tetragonal BiNa (space group No. 123) (crystal structure from r2SCAN) was studied in hybrid DFT (HSE06) (remark: without dispersion, so weakly bound layers or chains may lie too far apart; the lattice has imaginary phonons at 295 K in one or more functionals), where its average carrier speed at the Fermi level equals 15.4 ×10⁵ m/s.
orthorhombic CaLiGe2 (space group No. 62) (structure optimized with r2SCAN, axes chosen so that c > a > b) was studied in DFT (PBEsol), where its average carrier speed at the Fermi level equals 4.49 ×10⁵ m/s.
tetragonal WSi2 (space group I4/mmm) (r2SCAN structure) was studied in r2SCAN + spin-orbit coupling, where its average carrier speed at the Fermi level equals 7.62 ×10⁵ m/s.
antifluorite diiridium phosphide (crystal structure from r2SCAN) was studied in LAK (remark: the lattice has imaginary phonons at 295 K in one or more functionals), where its average carrier speed at the Fermi level equals 12.0 ×10⁵ m/s.
Within hybrid DFT (HSE06), PdGa5 (space group I4/mcm) (r2SCAN structure) is found to have an average carrier speed at the Fermi level of 10.9 ×10⁵ m/s.
Within r2SCAN + spin-orbit coupling, CaAuIn (space group Pnma) (r2SCAN structure, axes b < a < c) is found to have an average carrier speed at the Fermi level of 5.74 ×10⁵ m/s.
Within DFT (PBEsol), antiperovskite InNi3N (crystal structure from r2SCAN) is found to have an average carrier speed at the Fermi level of 3.45 ×10⁵ m/s.
Within DFT (r2SCAN), gamma-NiZrH3 (crystal structure from r2SCAN, cell edges a, c, b in order of increasing length) is found to have an average carrier speed at the Fermi level of 4.65 ×10⁵ m/s.
Within hybrid DFT (HSE06), BaZn2Si2 (space group I4/mmm) (r2SCAN structure) is found to have an average carrier speed at the Fermi level of 9.31 ×10⁵ m/s.
orthorhombic IrMo2B2 (space group No. 58) (at the r2SCAN equilibrium geometry, lattice constants ordered c < a < b) was studied in hybrid DFT (HSE06), where its average carrier speed at the Fermi level equals 4.27 ×10⁵ m/s.
Within hybrid DFT (HSE06), orthorhombic In2PdLa (space group No. 63) (crystal structure from r2SCAN, cell edges a, c, b in order of increasing length) is found to have an average carrier speed at the Fermi level of 4.50 ×10⁵ m/s.
Within DFT (r2SCAN), hexagonal PdBaAs (space group No. 187) (crystal structure from r2SCAN) (remark: without dispersion, so weakly bound layers or chains may lie too far apart) is found to have an average carrier speed at the Fermi level of 6.88 ×10⁵ m/s.
Within LAK, ε-InNi (crystal structure from r2SCAN) is found to have an average carrier speed at the Fermi level of 7.44 ×10⁵ m/s.
C15 Pt2La (crystal structure from r2SCAN) was studied in r2SCAN + spin-orbit coupling, where its average carrier speed at the Fermi level equals 4.35 ×10⁵ m/s.
hexagonal Sn3Zr5N (space group No. 193) (crystal structure from r2SCAN) was studied in hybrid DFT (HSE06), where its average carrier speed at the Fermi level equals 3.81 ×10⁵ m/s.
cubic zirconium dodecaboride (space group No. 225) (crystal structure from r2SCAN) was studied in r2SCAN + spin-orbit coupling, where its average carrier speed at the Fermi level equals 11.8 ×10⁵ m/s.